Calculated properties

| Compound | System | Functional | Remark | Result |
|---|---|---|---|---|
| W(110) (clean surface) | C atom (bonded to H and 2 C, and to W of the surface; one of 4 alike) of intact adsorbed MgCp2, adsorbed at an areal density of 0.88/nm² | r2SCAN on r2SCAN+rVV10 geometries | partly dissociated, with a bond stretched by over 18% | Bader charge on C in the ground state -0.29 e; final-state partial charge on C from Bader analysis, including the charge of the core hole -1.22 e; increase in the adsorbate's Bader electron population with the core hole (an overestimate of the charge transfer) 0.79; highest minus lowest initial-state C 1s core-level shift (CLS) among like atoms 0.32 eV |
| amorphous HfO$_{2}$ surface at a coverage of 6.7 OH per nm² | O atom (bonded to H and Si, and to Hf of the surface; donating an H bond to O) of intact adsorbed SiMe3(OH), adsorbed at an areal density of 0.84/nm² | r2SCAN+rVV10 | one small patch, and a learned potential made the glass | O-H bond distance 1.01 Å; O-Si bond distance 1.68 Å; adsorbate–surface O–Hf bond length 2.32 Å; H···O distance as donor D in D–H···O 1.68 Å; height h above the top non-H atom of the adsorbate-free slab -0.9 Å |
| gaseous ScCl2(OSiMe3) | name: dichloro(trimethylsiloxo)scandium | G0W0@ωB97X-D3(BJ)//ωB97X-D3(BJ) | not checked against measurements | binding energy of occupied level 13, counted from the highest, with levels of like energy grouped 23.2 eV; binding energy of occupied level 14, counted from the highest, with levels of like energy grouped 23.9 eV; binding energy of occupied level 15, counted from the highest, with levels of like energy grouped 29.3 eV |
| hexafluorobutadiene adsorbed on bare wurtzite ZnO(10-10) | molecular adsorbate, areal density 0.75 nm⁻² | r2SCAN+rVV10 | a bond of the surface opens | shortest bond from adsorbate F to surface Zn 2.16 Å; shortest bond from adsorbate C to surface Zn 1.99 Å; shortest bond from adsorbate C to surface O 1.32 Å; largest Δd(C-F) on adsorption 0.177 Å; largest-magnitude change in C-C bond length on adsorption (signed) 0.168 Å |